Relaxed structures from a DFT study of Hg on Zn's site at the threading mixed (a+c) dislocation in ZnO (P63mc)

They can include metastable forms and reference structures, such as a clean host or a free molecule. Learned potentials proposed many of the starting structures, and made any amorphous part.

The defect in the dipole's cell (HgO336Zn335), relaxed in r2SCAN:
672
Lattice="19.4025 -19.5811 2.2742 19.1206 19.5811 -3.3933 0 0 10.4225" pbc="T T T"
O 21.901 9.296 -1.958
O 17.112 12.102 -2.007
O 23.559 12.123 -1.984
O 20.354 12.101 -1.923
O 15.643 14.992 -1.926
Zn 28.365 7.479 -1.76
O 18.917 14.912 -1.811
O 22.146 14.924 -1.811
Zn 13.822 10.279 -1.667
Zn 26.735 10.245 -1.607
O 17.671 17.726 -1.596
O 20.882 17.714 -1.598
Zn 15.474 13.069 -1.457
Zn 26.889 4.737 -1.358
Zn 25.159 7.481 -1.42
Zn 17.026 10.207 -1.423
Zn 23.519 10.257 -1.383
Zn 25.188 13.056 -1.399
Zn 18.695 7.414 -1.31
Zn 21.954 7.452 -1.278
Zn 20.283 10.225 -1.325
Zn 18.722 13.013 -1.292
Zn 21.966 13.038 -1.277
Zn 17.286 15.826 -1.163
Zn 20.515 4.661 -1.105
Zn 23.739 4.678 -1.143
Zn 20.534 15.824 -1.116
Zn 35.763 0.92 -0.963
Zn 28.89 2.09 -1.024
Zn 32.545 1.282 -0.946
Zn 25.751 1.912 -0.909
Zn 19.288 18.621 -0.882
Zn 19.354 1.9 -0.825
Zn 22.555 1.898 -0.836
Zn 30.67 -0.546 -0.748
O 32.906 4.763 -0.661
Zn 24.521 -0.89 -0.526
Zn 27.703 -0.844 -0.542
O 8.457 1.942 -0.517
O 11.655 1.888 -0.535
Zn 34.596 3.754 -0.427
O 7.223 4.707 -0.288
Zn 26.569 -3.667 -0.186
Zn 13.01 0.558 -0.221
O 10.554 4.626 -0.128
O 9.03 7.477 -0.087
Zn 3.658 0.915 0.033
Zn 6.854 0.931 0.012
Zn 10.031 0.876 -0.002
O 29.877 4.764 0.032
O 10.695 10.316 0.048
Zn 28.387 -6.439 0.131
O 31.749 -4.389 0.052
Zn 17.025 -3.749 0.149
Zn 29.873 -3.556 0.07
Zn 5.59 3.733 0.245
O 12.307 7.387 0.165
O 28.269 7.528 0.205
Zn 8.837 3.714 0.305
O 13.873 10.3 0.329
Zn 31.579 3.979 0.436
O 13.957 4.406 0.35
Zn 7.365 6.541 0.433
O 26.665 10.292 0.361
Zn 31.639 -6.338 0.474
Zn 12.127 3.573 0.513
O 15.473 7.359 0.483
O 25.12 7.485 0.547
O 15.517 13.112 0.531
O 12.342 -4.738 0.642
O 26.854 4.709 0.607
Zn 10.597 6.47 0.6
Zn 29.941 6.624 0.627
O 17.059 10.23 0.565
O 23.485 10.283 0.59
O 25.126 13.112 0.575
Zn 15.577 -6.587 0.689
O 33.86 -1.707 0.711
O 18.72 7.403 0.676
O 21.95 7.444 0.699
O 20.283 10.242 0.655
O 18.728 13.054 0.69
O 21.937 13.081 0.7
O 10.742 -7.501 0.807
O 17.248 4.548 0.775
O 23.742 4.645 0.831
Zn 12.232 9.282 0.791
Zn 28.335 9.378 0.822
O 17.281 15.886 0.825
Zn 33.395 -3.63 0.917
O 28.965 1.972 0.948
O 20.531 4.62 0.88
Zn 13.825 6.327 0.935
O 20.503 15.882 0.866
Zn 14.044 -3.938 1.047
O 35.769 1.007 1.021
O 32.574 1.353 1.026
Zn 13.811 12.19 0.955
O 22.581 1.844 1.147
O 25.787 1.854 1.073
Zn 26.776 6.598 1.091
Zn 15.402 9.263 1.071
Zn 25.125 9.351 1.135
O 19.243 18.685 1.097
O 7.594 -7.475 1.192
Zn 12.421 -6.601 1.226
O 9.298 -4.696 1.215
O 30.622 -0.565 1.205
O 16.165 1.718 1.18
O 19.373 1.828 1.161
Zn 28.493 3.847 1.169
Zn 17.074 12.1 1.215
Zn 17.076 6.47 1.253
Zn 23.581 6.538 1.326
Zn 18.659 9.295 1.253
Zn 21.911 9.323 1.277
Zn 20.34 12.101 1.308
Zn 23.568 12.129 1.254
Zn 15.583 14.944 1.262
Zn 10.819 -9.353 1.409
O 27.707 -0.919 1.427
Zn 35.524 -0.915 1.43
Zn 15.579 3.624 1.355
Zn 20.346 6.521 1.375
Zn 18.886 14.884 1.412
Zn 22.127 14.905 1.422
O 6.205 -4.641 1.475
O 11.33 -1.954 1.516
O 21.337 -0.964 1.489
O 24.543 -0.956 1.453
Zn 25.367 3.742 1.477
O 34.527 3.879 1.528
O 14.922 -1.377 1.554
O 18.118 -1.023 1.556
Zn 32.503 -0.633 1.593
Zn 18.898 3.724 1.553
Zn 22.159 3.734 1.578
Zn 17.647 17.664 1.634
Zn 20.855 17.677 1.631
Zn 9.252 -6.581 1.709
O 8.169 -1.828 1.658
O 12.966 0.585 1.734
Zn 10.947 -3.843 1.767
O 23.342 -3.752 1.773
O 26.6 -3.745 1.799
O 4.969 -1.836 1.755
Zn 27.45 1.011 1.776
Zn 30.697 1.503 1.792
Zn 34.233 1.961 1.821
O 20.127 -3.761 1.859
Zn 17.82 0.904 1.924
Zn 20.993 0.944 1.892
Zn 24.208 0.953 1.852
O 20.141 -14.889 2.044
O 23.359 -14.883 1.961
O 21.901 -6.549 2.031
O 25.144 -6.538 1.999
O 3.678 0.959 2.014
O 6.881 0.981 1.991
O 10.049 0.951 1.97
O 21.9 -12.115 2.118
O 25.148 -12.097 2.083
O 23.568 -9.327 2.1
O 26.831 -9.301 2.138
O 28.416 -6.486 2.118
O 16.962 -3.885 2.109
Zn 7.826 -3.717 2.093
O 29.928 -3.643 2.066
Zn 14.85 0.631 2.103
O 20.339 -9.345 2.214
O 18.69 -6.596 2.229
Zn 4.637 -3.724 2.236
Zn 22.957 -1.851 2.2
Zn 26.157 -1.838 2.188
Zn 29.388 -1.704 2.16
O 5.612 3.779 2.23
O 16.98 -14.834 2.259
O 18.691 -12.096 2.297
Zn 19.761 -1.86 2.269
Zn 13.048 -1.458 2.337
Zn 9.828 -0.974 2.345
O 31.383 3.676 2.282
O 8.879 3.781 2.295
Zn 19.856 -18.693 2.353
Zn 16.582 -1.975 2.372
Zn 6.59 -0.922 2.431
O 7.386 6.578 2.416
O 17.112 -9.336 2.493
O 31.682 -6.339 2.487
Zn 21.759 -4.648 2.521
Zn 24.971 -4.631 2.483
Zn 3.371 -0.938 2.483
O 12.209 3.675 2.516
Zn 21.771 -15.879 2.551
O 15.483 -12.083 2.638
Zn 28.246 -4.564 2.581
Zn 33.057 4.642 2.6
O 10.638 6.506 2.588
O 29.856 6.526 2.594
Zn 18.588 -15.897 2.68
Zn 23.537 -13.057 2.681
Zn 25.2 -10.235 2.732
Zn 23.535 -7.444 2.674
Zn 26.776 -7.407 2.709
O 15.487 -6.551 2.654
Zn 18.626 -4.697 2.708
Zn 11.731 1.741 2.684
Zn 2.081 1.854 2.741
Zn 5.286 1.883 2.707
Zn 8.493 1.874 2.715
Zn 20.326 -13.076 2.784
Zn 21.981 -10.267 2.777
Zn 28.44 -10.226 2.83
Zn 20.348 -7.474 2.797
O 12.275 9.286 2.787
O 28.262 9.315 2.789
O 13.917 -9.313 2.914
Zn 30.024 -7.358 2.905
O 13.845 -3.669 2.899
O 33.422 -3.572 2.924
Zn 7.239 4.676 2.936
O 13.88 6.324 2.938
O 13.875 12.186 2.948
Zn 17.152 -13.044 3.04
Zn 18.78 -10.259 2.972
Zn 31.606 -4.413 3.039
O 12.312 -12.056 3.118
Zn 17.163 -7.474 3.095
O 28.359 3.704 3.138
Zn 10.535 4.583 3.083
O 26.7 6.52 3.059
Zn 9.006 7.472 3.131
O 15.446 9.243 3.066
O 25.083 9.314 3.104
O 12.332 -6.51 3.194
Zn 15.502 -4.662 3.2
O 17.112 6.429 3.243
O 18.678 9.275 3.236
O 17.106 12.106 3.206
O 23.558 12.125 3.227
Zn 15.592 -10.251 3.323
Zn 30.051 4.698 3.279
O 23.539 6.482 3.3
O 21.9 9.298 3.253
Zn 10.65 10.326 3.266
O 20.351 12.104 3.288
O 15.612 14.99 3.265
O 10.733 -9.286 3.375
O 35.471 -0.856 3.405
O 15.644 3.545 3.361
O 20.342 6.476 3.355
Zn 12.242 7.379 3.373
O 18.901 14.916 3.399
O 22.14 14.926 3.4
Zn 13.991 -12.998 3.485
O 18.904 3.656 3.542
O 25.288 3.657 3.45
Zn 13.841 4.404 3.531
Zn 28.365 7.48 3.45
Zn 13.819 10.287 3.55
Zn 14.003 -7.471 3.561
O 32.421 -0.596 3.555
O 22.122 3.662 3.559
Zn 26.734 10.246 3.604
O 17.656 17.723 3.618
O 20.874 17.715 3.613
O 9.165 -6.506 3.677
O 10.806 -3.706 3.731
Zn 15.413 7.352 3.695
Zn 12.408 -10.22 3.777
O 24.135 0.867 3.834
O 27.351 0.918 3.762
O 30.612 1.351 3.763
O 34.226 2.085 3.796
Zn 25.157 7.483 3.791
Zn 17.024 10.208 3.786
Zn 23.518 10.259 3.828
Zn 15.464 13.067 3.758
Zn 25.187 13.056 3.812
Zn 12.511 -4.677 3.892
Zn 33.823 -1.85 3.896
O 17.777 0.83 3.901
O 20.944 0.866 3.872
Zn 26.886 4.741 3.852
Zn 18.694 7.416 3.901
Zn 21.952 7.454 3.933
Zn 20.281 10.227 3.885
Zn 18.719 13.015 3.918
Zn 21.964 13.039 3.934
Zn 17.209 4.602 3.983
Zn 17.262 15.822 4.048
Zn 10.841 -7.454 4.054
O 7.736 -3.636 4.065
O 29.287 -1.83 4.139
O 14.771 0.576 4.063
Zn 20.513 4.663 4.106
Zn 23.735 4.681 4.067
Zn 20.524 15.824 4.092
O 4.578 -3.659 4.213
O 19.706 -1.936 4.247
O 22.902 -1.923 4.178
O 26.104 -1.917 4.166
Zn 35.751 0.906 4.246
Zn 28.88 2.097 4.183
O 19.867 -18.638 4.335
O 16.582 -2.104 4.349
O 12.96 -1.322 4.3
O 9.736 -0.882 4.332
Zn 32.544 1.284 4.265
Zn 25.741 1.92 4.299
Zn 19.276 18.619 4.329
Zn 7.635 -7.459 4.438
O 6.517 -0.847 4.412
Zn 16.148 1.854 4.391
Zn 19.351 1.901 4.386
Zn 22.549 1.9 4.374
O 21.778 -15.832 4.531
Zn 9.331 -4.722 4.463
O 21.693 -4.695 4.495
O 24.932 -4.674 4.464
O 3.315 -0.874 4.463
Zn 30.655 -0.522 4.479
O 28.235 -4.612 4.568
O 32.91 4.764 4.552
O 18.573 -15.833 4.655
O 23.537 -13.022 4.659
O 25.202 -10.219 4.712
O 23.507 -7.455 4.65
O 26.783 -7.415 4.696
O 18.526 -4.76 4.674
Zn 6.2 -4.659 4.716
Zn 21.314 -0.892 4.717
Zn 24.506 -0.888 4.683
Zn 27.661 -0.82 4.662
O 2.03 1.909 4.718
O 5.24 1.937 4.686
O 8.455 1.941 4.694
O 11.653 1.887 4.676
O 20.303 -13.039 4.758
O 21.954 -10.251 4.75
O 28.467 -10.213 4.819
O 20.284 -7.489 4.766
Zn 11.249 -2.076 4.758
Zn 14.888 -1.301 4.785
Zn 18.1 -0.913 4.779
Zn 34.597 3.751 4.785
O 18.725 -10.251 4.94
O 30.069 -7.362 4.903
Zn 8.131 -1.878 4.889
O 7.221 4.703 4.922
O 17.1 -13.003 5.005
Zn 23.314 -3.686 4.999
Zn 26.546 -3.668 5.02
Zn 4.939 -1.872 4.986
Zn 13.009 0.558 4.991
Zn 18.294 -17.733 5.105
O 17.068 -7.512 5.061
O 31.672 -4.393 5.096
Zn 20.125 -3.681 5.091
Zn 29.82 -3.533 5.097
O 10.553 4.624 5.083
O 9.026 7.468 5.123
Zn 23.398 -14.915 5.195
Zn 25.126 -6.486 5.228
O 15.341 -4.775 5.154
Zn 3.655 0.914 5.245
Zn 6.852 0.93 5.224
Zn 10.03 0.875 5.209
O 29.878 4.768 5.243
Zn 20.205 -14.93 5.284
Zn 25.156 -12.099 5.313
O 15.508 -10.274 5.289
Zn 23.577 -9.301 5.334
Zn 21.907 -6.495 5.266
O 10.681 10.294 5.261
O 13.891 -13.049 5.448
Zn 21.938 -12.121 5.356
Zn 26.815 -9.28 5.361
Zn 28.374 -6.43 5.354
Zn 17.023 -3.748 5.36
O 12.307 7.382 5.376
O 28.269 7.529 5.416
Zn 17.078 -14.894 5.505
Zn 18.761 -12.114 5.542
Zn 20.378 -9.322 5.456
O 13.894 -7.522 5.525
Zn 18.729 -6.541 5.474
Zn 5.588 3.731 5.457
Zn 8.836 3.713 5.516
O 13.881 10.282 5.544
Zn 31.578 3.979 5.643
O 13.956 4.403 5.561
Zn 7.361 6.536 5.645
O 26.666 10.292 5.572
O 12.318 -10.272 5.742
Zn 17.181 -9.348 5.737
Zn 31.623 -6.346 5.65
Zn 12.126 3.571 5.724
O 15.475 7.352 5.694
O 15.522 13.102 5.748
O 26.852 4.711 5.819
Zn 10.595 6.468 5.811
Zn 29.942 6.627 5.839
O 25.12 7.486 5.759
O 17.064 10.223 5.774
O 23.486 10.282 5.801
O 25.128 13.112 5.786
Zn 15.576 -12.134 5.883
Zn 15.576 -6.585 5.9
O 12.343 -4.736 5.854
O 33.827 -1.718 5.894
O 18.721 7.401 5.887
O 21.949 7.444 5.909
O 20.285 10.239 5.865
O 18.733 13.05 5.901
O 21.94 13.079 5.911
O 10.743 -7.499 6.018
O 17.248 4.545 5.985
O 23.739 4.648 6.041
Zn 12.232 9.278 5.998
Zn 28.336 9.379 6.034
O 17.316 15.883 6.034
Zn 33.368 -3.64 6.098
O 20.53 4.619 6.091
Zn 13.825 6.324 6.146
O 20.516 15.882 6.075
Zn 14.005 -9.362 6.159
O 35.763 0.998 6.228
O 32.575 1.349 6.237
O 28.959 1.977 6.156
Zn 13.81 12.18 6.173
Zn 14.045 -3.932 6.26
O 25.774 1.864 6.282
Zn 26.776 6.601 6.302
Zn 15.408 9.254 6.283
Zn 25.126 9.352 6.346
O 19.257 18.688 6.307
Zn 12.418 -12.116 6.364
O 7.593 -7.474 6.404
Zn 12.422 -6.598 6.437
O 9.297 -4.695 6.426
O 30.609 -0.549 6.431
O 16.163 1.717 6.392
O 19.37 1.828 6.372
O 22.575 1.846 6.357
Zn 28.494 3.853 6.379
Zn 17.083 12.09 6.424
Zn 17.078 6.466 6.465
Zn 23.581 6.54 6.538
Zn 18.662 9.291 6.465
Zn 21.913 9.323 6.489
Zn 20.345 12.097 6.519
Zn 23.571 12.128 6.466
Zn 15.635 14.922 6.498
Zn 10.819 -9.351 6.619
O 27.65 -0.881 6.63
Zn 35.495 -0.927 6.63
Zn 15.579 3.623 6.566
Zn 20.347 6.521 6.587
Zn 18.908 14.878 6.624
Zn 22.136 14.903 6.633
O 6.202 -4.64 6.687
O 11.328 -1.954 6.727
O 21.327 -0.962 6.7
O 24.52 -0.951 6.662
Zn 25.363 3.749 6.69
O 34.527 3.875 6.741
O 14.918 -1.381 6.764
O 18.112 -1.023 6.768
Zn 32.494 -0.634 6.806
Zn 18.897 3.723 6.764
Zn 22.157 3.735 6.79
Zn 17.663 17.663 6.839
Zn 20.864 17.676 6.842
Zn 9.252 -6.58 6.92
O 8.166 -1.827 6.87
O 12.965 0.585 6.946
Zn 10.946 -3.842 6.978
O 23.32 -3.75 6.982
O 26.542 -3.738 7.009
O 4.965 -1.835 6.966
Zn 27.435 1.042 6.997
Zn 30.696 1.517 7.003
Zn 34.233 1.957 7.034
O 18.236 -17.669 7.08
O 20.118 -3.761 7.069
O 29.669 -3.562 7.059
Zn 17.818 0.903 7.136
Zn 20.989 0.945 7.105
Zn 24.2 0.957 7.065
O 23.357 -14.885 7.172
O 21.896 -6.55 7.243
O 25.136 -6.541 7.21
O 3.675 0.959 7.225
O 6.879 0.982 7.203
O 10.048 0.952 7.181
O 20.138 -14.892 7.256
O 21.899 -12.118 7.329
O 25.145 -12.1 7.294
O 23.564 -9.33 7.311
O 26.826 -9.308 7.347
O 28.406 -6.479 7.347
O 16.958 -3.886 7.32
Zn 7.825 -3.716 7.304
Zn 14.849 0.629 7.314
O 20.337 -9.347 7.425
O 18.688 -6.597 7.441
Zn 4.632 -3.723 7.446
Zn 22.942 -1.851 7.414
Zn 26.127 -1.833 7.403
Zn 29.312 -1.64 7.358
O 5.612 3.78 7.441
O 16.979 -14.835 7.47
O 18.69 -12.098 7.509
Zn 19.754 -1.861 7.482
Zn 13.046 -1.456 7.549
O 31.38 3.669 7.49
O 8.878 3.781 7.506
Zn 19.851 -18.696 7.565
O 31.686 -6.472 7.624
Zn 16.578 -1.976 7.584
Zn 9.826 -0.974 7.556
Zn 6.588 -0.922 7.642
O 7.386 6.58 7.628
O 17.112 -9.337 7.704
Zn 21.744 -4.651 7.734
Zn 24.935 -4.638 7.698
Zn 3.365 -0.938 7.694
O 12.209 3.675 7.728
Zn 21.769 -15.881 7.763
O 15.484 -12.084 7.849
Zn 28.157 -4.566 7.817
Zn 33.055 4.637 7.809
O 10.637 6.506 7.8
O 29.856 6.524 7.806
Zn 18.585 -15.902 7.891
Zn 23.535 -13.06 7.893
Zn 25.196 -10.239 7.944
Zn 23.528 -7.449 7.885
Zn 26.765 -7.417 7.916
O 15.486 -6.552 7.865
Zn 18.62 -4.699 7.92
Zn 11.73 1.742 7.895
Zn 5.283 1.883 7.918
Zn 8.492 1.875 7.926
Zn 20.324 -13.079 7.996
Zn 21.978 -10.27 7.988
Zn 28.43 -10.239 8.045
Zn 20.345 -7.477 8.008
Zn 2.077 1.853 7.952
O 12.276 9.283 7.997
O 28.262 9.314 8
O 13.918 -9.313 8.125
Zn 30.02 -7.378 8.116
O 13.845 -3.67 8.113
O 33.591 -3.507 8.126
Zn 7.239 4.677 8.148
O 13.88 6.323 8.15
Zn 18.779 -10.261 8.184
Hg 31.435 -4.171 8.172
O 13.872 12.186 8.178
Zn 17.152 -13.046 8.251
O 12.313 -12.055 8.329
Zn 17.161 -7.475 8.306
O 28.361 3.696 8.349
Zn 10.534 4.583 8.294
O 26.701 6.516 8.271
Zn 9.006 7.473 8.344
O 15.449 9.24 8.279
O 25.084 9.312 8.316
O 12.331 -6.511 8.405
Zn 15.5 -4.665 8.412
O 18.68 9.274 8.449
Zn 15.592 -10.252 8.535
Zn 30.051 4.695 8.491
O 17.113 6.427 8.455
O 23.541 6.479 8.512
Zn 10.656 10.328 8.474
O 10.734 -9.285 8.587
O 35.507 -0.833 8.607
O 15.645 3.544 8.573
O 20.343 6.475 8.567
Zn 12.242 7.377 8.584
Zn 13.992 -12.997 8.697
O 25.292 3.651 8.665
Zn 13.841 4.403 8.742
Zn 14.003 -7.472 8.772
O 32.443 -0.605 8.769
O 18.906 3.655 8.754
O 22.125 3.66 8.771
O 9.166 -6.505 8.888
O 10.806 -3.705 8.942
Zn 15.414 7.349 8.907
Zn 12.409 -10.219 8.989
O 24.143 0.865 9.047
O 27.366 0.904 8.987
O 30.617 1.336 8.973
O 34.227 2.085 9.009
Zn 12.51 -4.678 9.103
Zn 33.879 -1.816 9.139
O 17.78 0.83 9.113
O 20.948 0.865 9.085
Zn 17.211 4.6 9.195
Zn 10.841 -7.454 9.265
O 7.738 -3.635 9.276
O 14.773 0.575 9.274
O 4.583 -3.659 9.423
O 22.914 -1.923 9.393
O 26.126 -1.915 9.383
O 29.326 -1.885 9.358
O 19.863 -18.64 9.546
O 19.711 -1.936 9.46
O 12.961 -1.322 9.512
O 9.737 -0.881 9.543
Zn 7.636 -7.459 9.649
O 16.584 -2.104 9.561
O 6.519 -0.846 9.623
Zn 16.149 1.853 9.602
O 21.777 -15.833 9.743
Zn 9.332 -4.722 9.674
O 21.701 -4.693 9.709
O 24.951 -4.67 9.681
O 3.321 -0.873 9.673
O 28.297 -4.59 9.815
O 18.571 -15.836 9.865
O 23.537 -13.021 9.871
O 25.204 -10.216 9.924
O 23.511 -7.453 9.862
O 26.79 -7.411 9.903
O 18.529 -4.76 9.886
Zn 6.203 -4.66 9.927
Zn 21.321 -0.893 9.93
O 2.034 1.911 9.929
O 5.243 1.939 9.897
O 20.303 -13.04 9.969
O 21.955 -10.25 9.962
O 28.468 -10.209 10.035
O 20.286 -7.488 9.977
Zn 11.25 -2.076 9.969
Zn 14.89 -1.301 9.998
Zn 18.103 -0.913 9.991
O 30.096 -7.354 10.124
Zn 8.133 -1.878 10.1
O 17.099 -13.004 10.216
O 18.726 -10.251 10.152
Zn 23.325 -3.687 10.213
Zn 4.943 -1.872 10.197
Zn 18.286 -17.738 10.313
O 17.069 -7.513 10.273
Zn 20.13 -3.682 10.304
Zn 23.397 -14.914 10.406
Zn 25.13 -6.487 10.441
O 15.344 -4.776 10.366
Zn 20.203 -14.932 10.495
Zn 25.156 -12.097 10.525
O 15.508 -10.275 10.501
Zn 23.578 -9.3 10.546
Zn 21.909 -6.495 10.479
Zn 21.938 -12.12 10.568
Zn 26.815 -9.276 10.576
Zn 17.077 -14.896 10.717
O 13.891 -13.052 10.66
Zn 20.378 -9.322 10.668
O 13.895 -7.523 10.737
Zn 18.73 -6.542 10.685
Zn 18.761 -12.114 10.753
Zn 17.181 -9.349 10.948
O 12.318 -10.274 10.954
Zn 15.575 -12.136 11.094
Zn 14.005 -9.363 11.371
Zn 12.418 -12.118 11.575
O 18.245 -17.661 12.289
